First-principles data

beta-silicon nitride, P–B complex (P(Si)–B(Si)), charge +1, spin 1/2, about C1 symmetry, nucleus: N with 3 Si at 1.74 to 1.75 Å, 2.77 Å from the atom with the most spin / DD-PBE0 on HSE06 geometries / isotropic hyperfine parameter A_iso of ¹⁴N: 7.80 MHz / b(¹⁴N) in A∥ = a + 2b: 5.79 MHz / ¹⁴N nuclear quadrupole coupling constant: -1.40 MHz / spin density integrated over the atom's Voronoi cell: 0.101 electrons